First-principles data

crystal  symmetry  method  result
vanadium tetrafluoride  Cmmm  r²SCAN + spin-orbit coupling  spin-only magnetisation 0.19 T
RhTiF6  P-1  r²SCAN+U  elastic tensor component C44 35.6 GPa; elastic tensor component C55 43.2 GPa; elastic tensor component C66 26.5 GPa; elastic tensor component C14 19.1 GPa; elastic tensor component C15 -9.1 GPa; elastic tensor component C16 3.5 GPa